Computed values

With GW (G0W0 from r2SCAN), we obtain for TaNbV₂O₁₀ (Amm2, orthorhombic) a calculated band gap of 3.04 eV.
With DFT (r2SCAN), we obtain for NaFe₂IO₆ (R3, rhombohedral) a calculated smallest direct gap of 1.823 eV.